Relaxed structures from a DFT study of Cu on Al's site at the As core of the 90° Shockley partial in AlAs (F-43m)

They can include metastable forms and reference structures, such as a clean host or a free molecule. Learned potentials proposed many of the starting structures, and made any amorphous part.

The defect in the dipole's cell (Al287As288Cu, charge -1, net moment 1 μB), relaxed in r2SCAN:
576
Lattice="19.6482 -19.728 0.0167 22.0094 19.728 -0.0284 0 0 16.0645" pbc="T T T"
Al 22.735 -16.019 0.01
As 15.681 -13.556 0.01
Al 18.01 -12.732 0.009
As 10.991 -10.263 0.023
As 17.983 -10.269 0.006
As 20.35 -6.986 0.002
Al 29.577 -6.24 -0.002
Al 8.611 -6.125 0.017
As 29.596 -3.756 0.005
As 8.519 -3.668 0.017
As 22.801 -3.697 -0.004
Al 3.811 -2.862 0.009
Al 18.218 -2.872 -0.002
Al 1.1 0.419 0.011
Al 7.931 0.413 0.042
As 35.473 2.832 0.011
As 21.199 2.875 -0.006
Al 23.529 3.714 -0.008
Al 37.797 3.708 -0.014
Al 16.688 3.757 -0.003
As 30.652 6.123 0.041
As 16.752 6.197 0.005
As 23.636 6.174 -0.001
Al 19.048 7.003 0
Al 25.965 6.992 0.006
Al 32.99 6.974 0.005
As 12.155 9.412 -0.01
As 19.064 9.454 0.006
As 25.999 9.457 0.002
Al 14.448 10.219 0.033
Al 21.362 10.284 -0.003
Al 28.326 10.282 0.013
As 21.319 12.744 -0.008
As 28.299 12.748 -0.005
Al 16.711 13.477 0.001
Al 23.625 13.569 -0.012
As 23.509 16.029 -0.024
Al 18.871 16.826 -0.023
As 3.441 -0.415 0.067
Al 30.635 3.638 0.102
As 14.43 12.663 0.078
Al 31.909 -3.038 0.221
Al 13.984 0.616 0.239
As 32.472 -0.62 0.744
Al 11.645 0.611 1.371
As 34.773 -0.621 1.752
As 12.26 -3.579 1.86
As 28.849 -0.474 1.941
Al 24.38 0.426 1.929
As 10.97 2.933 1.92
As 16.977 -16.843 2.013
Al 19.291 -16.013 2.017
As 19.176 -13.556 2.015
As 26.069 -13.522 1.989
Al 14.479 -12.761 2.02
Al 21.49 -12.733 2.012
As 14.478 -10.278 2.013
As 21.457 -10.275 2.009
As 28.341 -10.273 1.991
Al 30.66 -9.522 2.006
Al 9.829 -9.399 2.035
Al 16.817 -9.448 2.015
Al 23.768 -9.446 2.005
As 30.642 -7.091 2.026
As 16.861 -6.979 2.018
As 23.795 -6.99 2.004
As 9.842 -6.906 2.023
Al 19.203 -6.162 2.01
Al 26.112 -6.19 1.99
Al 12.194 -6.064 1.953
As 5.029 -3.669 2.026
As 19.336 -3.698 2.016
As 26.199 -3.723 1.997
Al 35.14 -3.057 2.018
Al 21.68 -2.864 1.999
Al 28.511 -2.943 2.004
Al 14.704 -2.822 1.984
As 22.026 -0.41 1.984
Al 17.544 0.411 2.028
Al 39.317 0.431 1.969
As 4.228 2.872 1.998
As 17.769 2.87 2.005
As 24.697 2.879 1.992
Al 34.194 3.585 2.022
Al 20.073 3.706 2.006
Al 27.063 3.686 2.004
Al 6.491 3.762 1.962
Al 13.238 3.795 1.974
As 34.149 6.084 2.004
As 13.299 6.224 2.008
As 20.178 6.165 2.009
As 27.141 6.156 2.011
Al 8.719 7.019 1.954
Al 15.604 6.988 2.016
Al 22.486 7.001 2.008
As 15.613 9.429 2.034
As 22.521 9.464 2.007
As 29.515 9.453 2.022
Al 17.905 10.252 2.017
Al 24.836 10.293 2.008
As 17.868 12.706 2.019
As 24.807 12.758 2.001
Al 20.153 13.546 2.004
Al 27.129 13.595 2.005
As 20.033 16.007 1.987
Al 22.319 16.85 1.983
As 21.99 19.306 1.984
Al 32.931 -6.32 2.127
Al 7.356 -2.794 2.058
As 15.262 -0.424 2.062
Al 4.641 0.428 2.053
Al 29.486 6.966 2.052
As 7.023 -0.345 2.177
As 31.764 2.782 2.156
As 32.884 -3.877 2.265
Al 31.079 0.405 2.478
As 11.798 -0.393 3.686
Al 11.2 -2.766 3.929
As 38.112 -0.425 3.92
Al 27.706 0.412 3.897
Al 35.73 0.411 3.887
As 20.444 -16.85 4.023
Al 22.745 -16.019 4.026
As 15.678 -13.566 4.022
As 22.633 -13.565 4.02
Al 18.007 -12.739 4.021
Al 24.933 -12.737 4.013
As 10.992 -10.274 4.035
As 17.983 -10.277 4.019
As 24.89 -10.288 4.013
Al 20.308 -9.455 4.016
Al 27.197 -9.491 4.005
Al 13.318 -9.402 4.014
As 27.185 -7.052 4.01
As 20.347 -6.994 4.014
As 13.34 -6.912 3.993
Al 29.505 -6.345 4.026
Al 22.668 -6.165 4.01
Al 15.702 -6.125 4.024
Al 8.684 -6.009 4.034
As 29.485 -3.921 4.008
As 15.805 -3.657 4.034
As 22.791 -3.703 4.008
As 8.713 -3.492 4.037
Al 3.79 -2.872 4.024
Al 18.192 -2.855 4.021
Al 25.114 -2.883 4.003
As 3.446 -0.419 4.017
As 25.403 -0.422 3.974
Al 1.123 0.424 3.999
Al 14.096 0.395 4.042
Al 20.923 0.421 4.023
As 28.213 2.842 4.033
As 14.329 2.86 3.965
As 21.211 2.876 4.011
As 35.45 2.857 4.009
As 7.568 3.014 3.996
Al 16.627 3.688 4.007
Al 23.541 3.711 4.003
Al 37.793 3.699 3.987
Al 9.869 3.793 3.95
As 16.724 6.145 4.021
As 9.859 6.233 3.958
As 23.649 6.177 4.011
Al 12.159 7.017 4.008
Al 19.025 6.972 4.016
Al 25.977 7.007 4.014
Al 32.991 6.961 4.019
As 12.151 9.448 4.018
As 19.055 9.429 4.02
As 26.021 9.48 4.013
Al 14.463 10.205 4.049
Al 21.353 10.27 4.016
Al 28.352 10.323 4.022
As 21.314 12.73 4.012
As 28.359 12.811 4.008
Al 16.717 13.492 4.036
Al 23.618 13.56 4.007
As 23.495 16.018 3.994
Al 18.872 16.847 3.987
As 36.278 -3.776 4.05
As 18.577 -0.412 4.074
As 30.648 6.111 4.083
As 14.448 12.64 4.097
Al 30.621 3.626 4.152
Al 31.697 -3.057 4.271
Al 8.041 0.618 4.262
As 31.185 -0.63 4.804
Al 10.373 0.608 5.389
As 28.874 -0.622 5.78
As 34.802 -0.486 5.929
Al 39.295 0.419 5.938
As 10.98 2.937 5.936
As 16.957 -16.853 6.025
Al 19.278 -16.024 6.03
As 19.167 -13.565 6.032
As 26.066 -13.522 6.036
Al 14.513 -12.723 6.031
Al 21.483 -12.742 6.03
As 14.493 -10.252 6.019
As 21.447 -10.284 6.027
As 28.341 -10.273 6.018
Al 23.758 -9.457 6.022
Al 30.654 -9.501 6.047
Al 9.83 -9.402 6.042
Al 16.83 -9.44 6.026
As 30.636 -7.065 6.05
As 16.871 -6.978 6.019
As 23.776 -7.004 6.021
As 9.842 -6.91 6.038
Al 19.209 -6.162 6.022
Al 26.092 -6.219 6.027
Al 12.192 -6.064 6.022
As 26.159 -3.763 6.02
As 5.007 -3.699 6.024
As 19.344 -3.703 6.018
As 12.251 -3.575 6.022
Al 28.473 -3.049 6.018
Al 35.113 -2.956 6.041
Al 21.686 -2.868 6.02
Al 7.322 -2.812 6.029
As 22.039 -0.418 6.024
Al 24.36 0.438 6.004
As 4.22 2.878 6.023
As 17.747 2.864 6.02
As 24.681 2.89 6.018
Al 13.27 3.727 5.978
Al 20.063 3.694 6.016
Al 27.033 3.71 6.017
Al 6.492 3.761 6.03
As 13.293 6.172 6
As 20.173 6.157 6.024
As 27.132 6.175 6.028
As 34.197 6.16 6.026
Al 8.721 7.014 5.98
Al 15.593 6.972 6.031
Al 22.484 6.991 6.019
As 22.517 9.453 6.023
As 29.51 9.467 6.036
Al 17.904 10.236 6.029
Al 24.833 10.28 6.021
As 17.873 12.687 6.034
As 24.799 12.742 6.014
Al 20.151 13.551 6.018
Al 27.118 13.573 6.011
As 20.033 16.015 6
Al 22.32 16.856 6
As 22.002 19.316 5.973
Al 32.936 -6.311 6.119
Al 14.668 -2.8 6.062
As 6.761 -0.411 6.103
Al 4.482 0.42 6.06
Al 17.385 0.418 6.071
Al 34.272 3.693 6.053
Al 29.475 6.987 6.066
As 15.609 9.416 6.055
As 32.9 -3.866 6.204
As 14.997 -0.354 6.184
As 31.942 2.831 6.175
Al 32.586 0.445 6.497
As 10.224 -0.409 7.692
Al 10.841 -2.791 7.938
Al 27.947 0.425 7.915
Al 35.952 0.39 7.893
As 20.434 -16.853 8.04
Al 22.734 -16.019 8.043
As 15.68 -13.558 8.043
As 22.635 -13.56 8.038
Al 18.009 -12.733 8.042
Al 24.927 -12.695 8.031
As 17.981 -10.27 8.039
As 24.903 -10.249 8.031
Al 13.327 -9.427 8.032
Al 20.308 -9.449 8.037
Al 27.219 -9.447 8.032
As 13.369 -6.954 8.009
As 20.344 -6.987 8.035
As 27.233 -6.997 8.03
Al 15.722 -6.15 8.031
Al 22.67 -6.163 8.036
Al 8.611 -6.125 8.049
As 36.267 -3.802 8.03
As 8.519 -3.668 8.049
As 15.855 -3.693 8.027
As 22.799 -3.697 8.029
Al 3.811 -2.863 8.042
Al 18.218 -2.872 8.032
Al 25.129 -2.872 8.032
As 18.583 -0.428 8.027
As 25.564 -0.418 7.95
As 38.26 -0.437 7.976
Al 1.099 0.418 8.044
Al 20.906 0.422 8.015
As 35.472 2.83 8.044
As 7.629 2.88 8.011
As 21.199 2.875 8.027
As 28.243 2.87 8.002
As 14.4 3.013 8.017
Al 23.529 3.714 8.026
Al 37.796 3.707 8.019
Al 9.884 3.773 7.951
Al 16.688 3.757 8.031
As 9.855 6.209 7.982
As 16.752 6.197 8.041
As 23.637 6.174 8.032
Al 12.163 6.982 8.008
Al 19.048 7.003 8.034
Al 25.965 6.992 8.038
Al 32.989 6.974 8.037
As 12.154 9.41 8.02
As 19.064 9.454 8.042
As 25.999 9.457 8.034
Al 21.362 10.283 8.031
Al 28.326 10.282 8.045
As 21.319 12.743 8.029
As 28.299 12.748 8.027
Al 16.701 13.474 8.035
Al 23.625 13.569 8.023
As 23.509 16.028 8.009
Al 18.871 16.824 8.012
As 10.99 -10.264 8.055
Al 29.561 -6.24 8.082
As 29.59 -3.756 8.065
As 3.44 -0.415 8.099
Al 7.931 0.412 8.074
Al 30.636 3.636 8.133
As 30.652 6.121 8.071
Al 14.447 10.219 8.061
As 14.414 12.662 8.122
Al 31.903 -3.039 8.277
Al 13.984 0.616 8.273
As 32.467 -0.619 8.783
Al 11.644 0.612 9.403
As 34.77 -0.628 9.785
As 12.26 -3.578 9.892
As 16.976 -16.844 10.046
Al 19.29 -16.014 10.05
As 19.176 -13.557 10.047
As 26.068 -13.526 10.022
Al 21.49 -12.733 10.045
As 14.478 -10.277 10.046
As 21.458 -10.276 10.042
As 28.343 -10.278 10.028
Al 30.653 -9.483 10.031
Al 16.818 -9.448 10.048
Al 23.77 -9.443 10.046
As 23.802 -6.989 10.036
Al 19.203 -6.163 10.046
Al 12.194 -6.063 9.986
As 19.338 -3.699 10.049
As 26.211 -3.726 10.029
Al 21.683 -2.865 10.036
Al 14.704 -2.822 10.018
As 28.852 -0.465 9.969
As 22.029 -0.412 10.017
Al 24.384 0.424 9.967
Al 39.315 0.43 10.003
As 4.227 2.871 10.031
As 10.97 2.934 9.953
As 17.769 2.87 10.039
As 24.699 2.879 10.024
Al 20.073 3.706 10.04
Al 27.065 3.684 10.035
Al 6.49 3.76 9.994
Al 13.236 3.802 10.006
As 34.15 6.086 10.036
As 13.293 6.232 10.04
As 20.178 6.165 10.042
As 27.142 6.156 10.042
Al 8.716 7.023 9.988
Al 15.599 6.993 10.048
Al 22.486 7.001 10.041
As 22.52 9.463 10.041
Al 17.896 10.253 10.049
Al 24.836 10.292 10.041
As 24.808 12.757 10.034
Al 20.144 13.545 10.037
Al 27.129 13.595 10.037
As 20.032 16.006 10.021
Al 22.317 16.849 10.016
As 21.988 19.305 10.016
Al 14.48 -12.76 10.052
Al 9.829 -9.398 10.067
As 30.571 -7.089 10.085
As 16.861 -6.979 10.052
As 9.842 -6.906 10.055
Al 26.134 -6.199 10.066
As 5.029 -3.669 10.058
Al 35.119 -3.069 10.056
Al 28.53 -2.942 10.102
Al 7.356 -2.794 10.091
As 15.261 -0.423 10.096
Al 4.64 0.427 10.085
Al 17.544 0.412 10.062
Al 34.193 3.587 10.055
Al 29.487 6.965 10.083
As 15.604 9.433 10.068
As 29.515 9.452 10.054
As 17.856 12.706 10.054
Al 32.849 -6.337 10.166
As 7.022 -0.346 10.209
As 31.766 2.786 10.187
As 32.868 -3.889 10.312
Al 31.074 0.412 10.52
As 11.797 -0.392 11.719
Al 27.714 0.415 11.931
Al 35.726 0.409 11.919
Al 24.934 -12.733 12.045
As 24.9 -10.287 12.045
Al 20.31 -9.455 12.049
Al 13.319 -9.401 12.046
Al 27.207 -9.448 12.035
As 20.353 -6.994 12.048
As 27.268 -7.037 12.026
As 13.34 -6.911 12.026
Al 22.678 -6.169 12.044
As 29.466 -4.005 12.033
As 22.798 -3.706 12.04
Al 25.127 -2.892 12.034
Al 11.2 -2.766 11.961
As 3.445 -0.42 12.05
As 25.41 -0.426 12.007
As 38.11 -0.425 11.952
Al 1.122 0.424 12.031
As 14.326 2.866 11.997
As 21.213 2.875 12.043
As 35.45 2.857 12.042
As 7.568 3.013 12.028
Al 16.625 3.692 12.039
Al 23.543 3.71 12.036
Al 37.791 3.699 12.019
Al 9.868 3.797 11.983
As 9.858 6.234 11.991
As 23.65 6.176 12.043
Al 12.152 7.037 12.041
Al 19.022 6.974 12.048
Al 25.978 7.004 12.047
As 12.134 9.462 12.05
As 26.022 9.478 12.045
Al 21.349 10.269 12.048
As 21.311 12.73 12.043
As 28.36 12.81 12.04
Al 23.615 13.559 12.038
As 23.494 16.018 12.026
Al 18.865 16.845 12.019
As 20.443 -16.851 12.056
Al 22.745 -16.019 12.058
As 15.679 -13.566 12.055
As 22.634 -13.566 12.052
Al 18.008 -12.739 12.053
As 10.993 -10.273 12.067
As 17.984 -10.277 12.051
Cu 29.538 -6.359 12.07
Al 15.703 -6.125 12.057
Al 8.684 -6.009 12.066
As 36.272 -3.778 12.082
As 15.807 -3.657 12.067
As 8.713 -3.492 12.07
Al 3.79 -2.872 12.057
Al 18.194 -2.856 12.053
As 18.579 -0.412 12.107
Al 14.095 0.399 12.074
Al 20.925 0.42 12.055
As 28.215 2.846 12.066
As 16.72 6.148 12.053
As 30.649 6.114 12.115
Al 32.991 6.963 12.051
As 19.05 9.43 12.052
Al 14.442 10.217 12.081
Al 28.353 10.323 12.054
As 14.415 12.648 12.129
Al 16.686 13.489 12.067
Al 30.622 3.628 12.184
Al 31.626 -3.074 12.302
Al 8.041 0.618 12.294
As 31.184 -0.625 12.841
Al 10.374 0.609 13.422
As 28.879 -0.611 13.818
As 28.349 -10.269 14.042
Al 23.764 -9.452 14.045
Al 26.138 -6.229 14.008
Al 28.495 -3.051 13.987
Al 21.69 -2.87 14.048
As 34.799 -0.485 13.962
Al 24.365 0.435 14.032
Al 39.295 0.419 13.968
As 10.98 2.939 13.969
Al 13.267 3.735 14.011
Al 20.063 3.695 14.047
As 13.288 6.181 14.032
Al 8.721 7.025 14.01
As 24.799 12.742 14.045
Al 20.146 13.55 14.047
Al 27.118 13.573 14.042
As 20.032 16.015 14.03
Al 22.319 16.856 14.031
As 22.001 19.316 14.005
As 16.957 -16.852 14.057
Al 19.279 -16.024 14.062
As 19.168 -13.564 14.064
As 26.068 -13.522 14.067
Al 14.515 -12.721 14.063
Al 21.484 -12.74 14.061
As 14.495 -10.25 14.051
As 21.452 -10.282 14.059
Al 9.83 -9.402 14.075
Al 16.831 -9.439 14.058
Al 30.653 -9.449 14.086
As 30.599 -7.051 14.055
As 16.874 -6.977 14.052
As 23.8 -7.001 14.051
As 9.842 -6.909 14.071
Al 19.213 -6.162 14.053
Al 12.192 -6.063 14.054
As 26.175 -3.767 14.051
As 5.007 -3.699 14.056
As 19.346 -3.703 14.05
As 12.251 -3.575 14.055
Al 35.096 -2.958 14.067
Al 7.322 -2.812 14.061
Al 14.668 -2.799 14.093
As 6.761 -0.411 14.135
As 22.042 -0.419 14.056
Al 4.482 0.42 14.092
Al 17.385 0.419 14.102
As 4.22 2.878 14.055
As 17.747 2.865 14.051
As 24.683 2.888 14.051
Al 27.036 3.708 14.051
Al 34.274 3.698 14.085
Al 6.493 3.763 14.061
As 20.172 6.157 14.054
As 27.133 6.174 14.062
As 34.198 6.165 14.058
Al 15.588 6.978 14.062
Al 22.484 6.99 14.051
Al 29.475 6.988 14.098
As 15.601 9.421 14.084
As 22.517 9.453 14.053
As 29.511 9.468 14.069
Al 17.897 10.238 14.061
Al 24.833 10.279 14.052
As 17.866 12.688 14.059
Al 32.878 -6.327 14.159
As 32.887 -3.872 14.218
As 14.997 -0.353 14.215
As 31.944 2.841 14.21
Al 32.583 0.453 14.522
As 10.224 -0.409 15.724
Al 27.951 0.423 15.94
Al 35.954 0.393 15.919
Al 27.222 -9.444 16.043
As 13.369 -6.954 16.041
Al 25.132 -2.872 16.043
Al 10.841 -2.791 15.97
As 25.566 -0.417 15.984
As 38.261 -0.435 16.008
Al 20.906 0.422 16.044
As 7.629 2.881 16.043
As 28.244 2.868 16.041
As 14.4 3.013 16.046
Al 9.884 3.775 15.984
As 9.856 6.212 16.012
Al 12.164 6.985 16.047
As 20.435 -16.852 16.072
As 22.636 -13.559 16.07
Al 24.928 -12.693 16.06
As 24.906 -10.247 16.06
Al 13.327 -9.427 16.064
Al 20.31 -9.449 16.066
As 27.244 -6.994 16.056
Al 22.678 -6.163 16.055
Al 15.722 -6.15 16.062
As 36.268 -3.8 16.055
As 15.855 -3.693 16.059
As 18.584 -0.428 16.057
